At the HSE03 level, Al3PAsSb in #44 shows a calculated minimum direct energy gap of 1.678 eV.
According to PBE0, Y3Sc4InN8 in Pm has a calculated minimum direct energy gap of 2.238 eV.
According to GGA-PBE, MgCd2SSe2 in Imm2 (-3.6% biaxial strain in the (001) plane) has a calculated minimum direct energy gap of 1.131 eV.
At the GW (G0W0 from LDA) level, TiO2 in #137 shows a calculated minimum direct energy gap of 3.956 eV. Measurements on TiO2 (anatase, I41/amd) find a smallest direct gap of 3.5 eV.
At the HSE level, Ba3ZrTi2O9 in #25 ([001] axis strained uniaxially by +1%) shows a calculated minimum direct energy gap of 4.092 eV.
According to PBE0@PBE, HfSnS4 in #74 ((010) plane strained biaxially by -2.25%, remaining dimensions unchanged) has a calculated minimum direct energy gap of 1.558 eV.
At the LAK level, Cd2SeTe in R3m (-2% biaxial strain in the (0001) plane) shows a calculated minimum direct energy gap of 0.750 eV.
According to r²SCAN, a sheet of In2Ga2SSe3 (+4.8% biaxial strain in its plane) has a calculated minimum direct energy gap of 1.298 eV.
According to HSE, CuAu-ordered Ga2SbAs has a calculated minimum direct energy gap of 0.387 eV. In the lab, GaAs0.5Sb0.5 (alloy, F-43m) shows a band gap of 0.81 eV.
At the HSE level, TiSiO4 in #3 (-0.5% (001) biaxial strain) shows a calculated minimum direct energy gap of 5.804 eV.
According to HSE06@PBE, GeSi3O8 in #12 ((100) plane strained biaxially by +2%, remaining dimensions unchanged) has a calculated minimum direct energy gap of 5.282 eV.
According to HSE, LuBiSc2O6 in P4/mmm has a calculated minimum direct energy gap of 2.477 eV.
According to HSE, vacancy-ordered double perovskite Cs2PbCl6 (P = 1.5 GPa) has a calculated minimum direct energy gap of 2.260 eV.
According to GW (G0W0 from PBE), YNbO4 in #115 (P = 12 GPa) has a calculated minimum direct energy gap of 3.320 eV. In experiments on YNbO4 (C2/c) at ambient pressure, the optical gap is 4.1 eV (absorbance spectrum).
At the HSE06@PBE level, HgBe5Te6 in Cm shows a calculated minimum direct energy gap of 2.680 eV.
According to GW (G0W0 from PBEsol), WO3 in Pm-3m (-1.5% biaxial strain in the (001) plane) has a calculated minimum direct energy gap of 2.225 eV. As measured, unstrained WO3 (P21/c) has a smallest direct gap of 3.5 eV (direct optical gap, photoelectrochemical).